Computed values

## monoclinic CaZnTeO5 (C2/c)
EV93 results
direction-averaged optical dielectric constant: 3.571
directionally averaged long-wavelength refractive index: 1.890

## Zn8SnGe3O16 (Cm)
PBEsol results
remark: doubtful
direction-averaged optical dielectric constant: 4.869
directionally averaged long-wavelength refractive index: 2.207

## A-type Lu2O3 (P-3m1)
PBEsol results
direction-averaged optical dielectric constant: 4.632
directionally averaged long-wavelength refractive index: 2.152
optical anisotropy Δn (n_e − n_o): -0.036
experimental value: Lu2O3 (Ia-3): electronic permittivity = 4, refractive index = 1.9

## tetragonal Mg2AuGaSe4 (I-42m)
r²SCAN+D3(BJ) results
direction-averaged optical dielectric constant: 6.483
directionally averaged long-wavelength refractive index: 2.546

## monoclinic Cs2NaTaTe3Se (Cm)
r2SCAN results
direction-averaged optical dielectric constant: 4.472
directionally averaged long-wavelength refractive index: 2.115

## rhombohedral RhScAl2S6 (R-3)
PBEsol results
direction-averaged optical dielectric constant: 11.90
directionally averaged long-wavelength refractive index: 3.449

## monoclinic Cu2AlGaCl8 (C2)
PBEsol results
direction-averaged optical dielectric constant: 3.244
directionally averaged long-wavelength refractive index: 1.801

## rhombohedral SbAsN6 (R3), ε_[11-20] = +1.5%, uniaxial
PBEsol results
remark: doubtful
direction-averaged optical dielectric constant: 10.72
directionally averaged long-wavelength refractive index: 3.274

## monoclinic Ba2Y2O5 (C2/m), ε_[100] = -1.5%, uniaxial
r²SCAN+D3(BJ)-ATM results
direction-averaged optical dielectric constant: 3.923
directionally averaged long-wavelength refractive index: 1.981

## monoclinic NaLi2AgSr2S4 (Cm)
PBEsol results
direction-averaged optical dielectric constant: 4.984
directionally averaged long-wavelength refractive index: 2.232

## tetragonal LaYO2H2 (P-4m2), 1/1 superlattice
PBEsol results
direction-averaged optical dielectric constant: 5.006
directionally averaged long-wavelength refractive index: 2.237
optical anisotropy Δn (n_e − n_o): 0.000

## orthorhombic BeCd2S2Se (Imm2)
PBEsol results
remark: doubtful
direction-averaged optical dielectric constant: 6.464
directionally averaged long-wavelength refractive index: 2.542

## PbZn2HgS4 (I-42m)
PBEsol results
direction-averaged optical dielectric constant: 7.656
directionally averaged long-wavelength refractive index: 2.767

## rhombohedral HgHfI6 (R-3)
PBEsol results
remark: doubtful
direction-averaged optical dielectric constant: 9.198
directionally averaged long-wavelength refractive index: 3.033

## trigonal BaCa2I6 (P-31m)
PBEsol results
direction-averaged optical dielectric constant: 3.748
directionally averaged long-wavelength refractive index: 1.936
optical anisotropy Δn (n_e − n_o): -0.015

## monoclinic Ga2AlAsSe2S (Cm)
PBEsol results
remark: doubtful
direction-averaged optical dielectric constant: 7.998
directionally averaged long-wavelength refractive index: 2.828

## SrMg2As2 (I4/mmm)
PBEsol results
remark: doubtful
direction-averaged optical dielectric constant: 11.12
directionally averaged long-wavelength refractive index: 3.334

## triclinic La7GaO12 (P1)
r2SCAN results
direction-averaged optical dielectric constant: 4.354
directionally averaged long-wavelength refractive index: 2.087

## tetragonal Ba2BeN2 (I4/mmm), ε_[100] = -1.5%, uniaxial
PBEsol+D3(BJ) results
remark: doubtful
direction-averaged optical dielectric constant: 6.896
directionally averaged long-wavelength refractive index: 2.626

## orthorhombic Cs2La2ZnCdSe6 (Amm2)
r²SCAN+D4 results
direction-averaged optical dielectric constant: 4.797
directionally averaged long-wavelength refractive index: 2.190

## rhombohedral Mg3Nb2O8 (R-3m)
r²SCAN+D3(BJ) results
direction-averaged optical dielectric constant: 3.383
directionally averaged long-wavelength refractive index: 1.839
optical anisotropy Δn (n_e − n_o): 0.033

## monoclinic RbKAuAs (P21/m), under biaxial strain of -1.5% in the (010) plane
SG4 results
remark: doubtful
direction-averaged optical dielectric constant: 7.113
directionally averaged long-wavelength refractive index: 2.667

## orthorhombic SrYAuSTe2 (Cmcm)
r2SCAN results
remark: doubtful
direction-averaged optical dielectric constant: 8.479
directionally averaged long-wavelength refractive index: 2.912

## tetragonal Mg2GeSiSb4 (I-4)
AK13 results
direction-averaged optical dielectric constant: 9.915
directionally averaged long-wavelength refractive index: 3.149

## NaLi2TaO4 (C2/m)
PBEsol results
direction-averaged optical dielectric constant: 3.661
directionally averaged long-wavelength refractive index: 1.913

## monoclinic CaNbVO6 (Cm)
PBEsol results
direction-averaged optical dielectric constant: 4.845
directionally averaged long-wavelength refractive index: 2.201

## monoclinic Cu2Ga2SeS3 (C2)
PBEsol results
remark: doubtful
direction-averaged optical dielectric constant: 9.454
directionally averaged long-wavelength refractive index: 3.075

## rhombohedral Ag2InGaO4 (R-3m), 1/1 superlattice
PBEsol results
remark: doubtful
direction-averaged optical dielectric constant: 6.082
isotropic average of the lattice thermal conductivity tensor at 300 K: 12.19 W/(m K)
phonon thermal conductivity κ_ph in the plane normal to c at 300 K: 11.83 W/(m K)
lattice thermal conductivity parallel to c (300 K): 12.92 W/(m K)
lattice thermal conductivity (κ_xx + κ_yy + κ_zz)/3 at 300 K with one isotope per element: 12.29 W/(m K)
directionally averaged long-wavelength refractive index: 2.466

## tetragonal CsCaCl3 (P4/mbm)
PBEsol results
direction-averaged optical dielectric constant: 2.847
directionally averaged long-wavelength refractive index: 1.687
optical anisotropy Δn (n_e − n_o): 0.002
experimental value: CsCaCl3 (Pm-3m): refractive index = 1.603 (at 589 nm)

## cubic MgS (F-43m)
PBEsol results
direction-averaged optical dielectric constant: 4.117
directionally averaged long-wavelength refractive index: 2.029
optical anisotropy Δn (n_e − n_o): 0.000
experimental value: MgS (Fm-3m): refractive index = 2.268 (at 589 nm, 298 K); MgS (rock salt, Fm-3m): electronic permittivity = 5.1

## FrRbK2OI2 (I4mm)
LDA results
remark: doubtful
direction-averaged optical dielectric constant: 3.218
directionally averaged long-wavelength refractive index: 1.794

## monoclinic HfS2 (C2/m)
r2SCAN results
direction-averaged optical dielectric constant: 8.413
directionally averaged long-wavelength refractive index: 2.901
experimental value: HfS2 (P-3m1): electronic permittivity = 6.2 (in the basal plane, infrared reflectivity), refractive index = 2.49